Computed values

Zr4ZnAl (space group I422); DFT-r2SCAN; real part of the dielectric function at 633 nm: -1.1; absorptive part ε2 of the complex permittivity for 633 nm light: 26
C12H8N2O4S (space group C2/c); r2SCAN+rVV10; mh* at 8° from [101]: 1.3 m0; hole effective mass along the b axis: 3.4 m0; mh* at 18° from [10−1]: 6.8 m0
FeUSe3 (space group Cmcm); DFT-r2SCAN; number of electrons in occupied 3d states per Fe atom: 6.4; occupied Fe 3d band center relative to the valence band maximum: -3.21 eV; number of electrons in occupied 6d states per U atom: 2.4; number of electrons in occupied 5f states per U atom: 2.9; occupied U 5f band center relative to the valence band maximum: -0.88 eV; number of electrons in occupied 4p states per Se atom: 4.5
MgRhCu2 (space group I-4m2); DFT-r2SCAN; NN Mg–Cu separation: 2.63 Å; NN Mg–Rh separation: 2.63 Å; NN Rh–Cu separation: 2.63 Å
CaLa2In2 (space group P4/mbm); DFT-r2SCAN; La quadrupolar coupling constant CQ (absolute value): 53.4 MHz; La NQR frequency ν_NQR (highest line): 11.3 MHz; Vzz at the In nucleus: -5.28 ×10²¹ V/m²; η of the EFG at In: 0.06; In quadrupolar coupling constant CQ (absolute value): 98.6 MHz; In NQR frequency ν_NQR (highest line): 16.4 MHz
SbH (space group C2/m); r2SCAN+rVV10; mh* along a: 0.26 m0; hole effective mass along the b axis: 0.26 m0
Ca6Au5Ga (space group Immm); DFT-r2SCAN; Ca-3d N(EF) per eV per Ca atom: 0.50; Au-5d N(EF) per eV per Au atom: 0.051; Ga-4s N(EF) per eV per Ga atom: 0.043; Ga-4p N(EF) per eV per Ga atom: 0.82
YNiRh2B (space group P4/mmm); DFT-r2SCAN (remark: metallic, and in good metals electrons carry most of the heat); bulk/shear modulus ratio: 2.26; longitudinal wave velocity: 5.83 km s⁻¹; transverse sound velocity: 3.08 km s⁻¹; average sound speed v_avg: 3.44 km s⁻¹; Debye temperature (ΘD): 426 K; minimum lattice thermal conductivity: 1.2 W/(m K)
Tl2Re3S6 (space group C2/c); r2SCAN + spin-orbit coupling; r2SCAN band gap with spin-orbit coupling: 1.32 eV
C12H8Cl2CuN4 (space group P21/c); r2SCAN+rVV10; number of electrons in occupied 1s states per H atom: 0.7; occupied H 1s band center relative to the valence band maximum: -6.49 eV; number of electrons in occupied 3p states per Cl atom: 5.6; occupied Cl 3p band center relative to the valence band maximum: -1.78 eV
Hf5Fe4Ru (space group P4/mmm); DFT-r2SCAN; C11: 324 GPa; C12: 87.5 GPa; C13: 82.9 GPa; C33: 344 GPa; C44: 68.5 GPa; C66: 76.9 GPa
BiScBr6 (space group C2); r2SCAN+rVV10 shifted to the HSE06 gap; energy at which direct absorption first reaches 1 per micrometre: 4.21 eV; calculated onset energy in excess of the band gap Eg: 0.06 eV; energy at which direct absorption first reaches 10 per micrometre: 4.24 eV; α at 589 nm (direct transitions only): 0.00 per μm; ideal PCE at 0.5 μm absorber thickness (direct transitions only): 0.0 %
TiPt2Cu2 (space group C2/m); DFT-r2SCAN; calculated electronic band gap Eg with SOC included: 0.00 eV
Rb5CoO2Se (space group P4/mmm); r2SCAN+rVV10; total magnetic moment per atom: 0.00 μB/atom
SrZrRh2 (space group P4/mmm); DFT-r2SCAN; ε2 at 0.5 eV excluding the intraband (Drude) term: 94; ε2 at 0.75 eV excluding the intraband (Drude) term: 46; ε2 at 1 eV excluding the intraband (Drude) term: 32; ε2 at 1.25 eV excluding the intraband (Drude) term: 20; ε2 at 1.5 eV excluding the intraband (Drude) term: 18; ε2 at 2 eV excluding the intraband (Drude) term: 12
LiVN2 (space group Pna21); DFT-r2SCAN; number of electrons in occupied 3d states per V atom: 3.1; occupied V 3d band center relative to the valence band maximum: -3.06 eV; number of electrons in occupied 2p states per N atom: 4.2; occupied N 2p band center relative to the valence band maximum: -2.36 eV